BeSiN$_{2}$ (beryllium silicon nitride) in Pna2$_{1}$, orthorhombic by HSE06 → formation energy -1.31 eV per atom
Ag48HgS23 in Amm2 by r2SCANh → formation energy -0.13 eV per atom